Simulation summary

* (10$\bar{1}$0)-oriented Hf$_6$GaBi$_2$ surface (space group No. 189), 13.1-Å-thick slab: HSE12s WF 3.8 eV
* SrPtZn (space group Pnma), (010) surface, 8.9 Å film: HSE03+SOC calculated energy gap 0.0 eV
* Ag$_2$AlInSe$_4$ (space group No. 5): r2SCANh calculated energy gap 1.6 eV
* (001)-oriented bct elemental tin surface (space group No. 139), 16.9-Å-thick slab: optB86b-vdW (remark: doubtful: it includes the strain energy of another functional's geometry) specific surface energy 0.5 J/m² [expt.: Sn (I41/amd): mean surface energy = 0.69 J/m²]